Simulation summary

revPBE gives the point defect V_W (q = 0) in tetragonal WSi₂ (space group I4/mmm) ((001) biaxial strain ε = -2.4%, 27-atom cell, W-rich limit) (remark: doubtful: it includes the strain energy of another functional's geometry) a formation energy of 2.84 eV.